a-Hf0.67Y0.33O1.16N0.45 by r²SCAN+rVV10 (remark: a learned potential made the glass) => mean Born charge (Hf) 4.72 e, mean Born charge (N) -3.18 e, mean Born charge (O) -2.59 e, mean Born charge (Y) 3.88 e
amorphous (SiO<sub>2</sub>)<sub>0.77</sub>(CaO)<sub>0.23</sub> by r²SCAN+rVV10 (remark: a learned potential made the glass) => mean Born charge (Ca) 2.32 e, mean Born charge (O) -1.68 e, mean Born charge (Si) 3.17 e
amorphous (Ga<sub>2</sub>O<sub>3</sub>)<sub>0.326</sub>(SnO<sub>2</sub>)<sub>0.394</sub>(In<sub>2</sub>O<sub>3</sub>)<sub>0.189</sub>(WO<sub>3</sub>)<sub>0.091</sub> by r²SCAN+rVV10 (remark: a learned potential made the glass) => mean Born charge (Ga) 3.05 e, mean Born charge (In) 3.35 e, mean Born charge (O) -2.07 e, mean Born charge (Sn) 4.07 e, mean Born charge (W) 5.80 e
amorphous Ge<sub>21</sub>Te<sub>50</sub>Se<sub>29</sub> (at.%) by r²SCAN+rVV10 (remark: a learned potential made the glass) => mean Born charge (Ge) 2.38 e, mean Born charge (Se) -1.51 e, mean Born charge (Te) -0.12 e